Simulation summary

[HSE06 hybrid DFT] La2GaSi5 [Amm2]: theoretical band gap = 0.00 eV
[HISS] Ga₂SiSe [I-42d]: theoretical band gap = 2.03 eV
[optPBE-vdW] V₃PdCu(110) slab [I4mm], 8.5 Å film: work function = 4.81 eV
[mTASK] HfSnPtSe₆, freestanding sheet: electron affinity = 4.29 eV
[r2SCAN meta-GGA] Nb3Mo3CN5 [P3m1], neutral Nb vacancy (site 3 of 3), 48-atom cell: mean outward shift of the defect site's first shell of neighbours = 0.057 Å, largest shift of a host atom = 0.082 Å
[PBEsol+DMFT] marcasite-type NiSe₂: largest lasting moment of a d shell in the paramagnet = 0.248 μB, largest instantaneous moment of a d shell = 1.085 μB, mass enhancement of the quasiparticles = 1.478
[DFT (PBEsol)] Ru₂B₃ [P6₃/mmc], Ru-site Pd, 1 in 16: density of states within about 0.4 eV of the Fermi level = 0.235 states/eV per atom
[r2SCAN+D3(BJ)-ATM] Y₂Se₃ [C2/m], neutral Y vacancy (site 2 of 3), 30-atom cell: theoretical widest gap near the Fermi level = 1.823 eV, theoretical gap between filled and empty levels = 0.000 eV
[r2SCAN meta-GGA] Ca₁₀InHg₅ [Cm], middle pair: shortest distance between the two In atoms = 4.530 Å
[OFR2] Ga₂AlAs₂P [F222] (remark: doubtful: it includes the strain energy of another functional's geometry): formation energy = -0.02 eV per atom
[HSE06 hybrid DFT] ordered In₀.₅Ga₀.₅As [P-4m2]: volume = 25.6 Å³ per atom
[HSE06 hybrid DFT] MgZn₂Cd₃SeSTe₄ [Cm] (remark: doubtful: it includes the strain energy of another functional's geometry): energy of mixing from Mg3Cd3SeSTe4 and Zn3Cd3SeSTe4 in the Cm structure = 5.954 meV/atom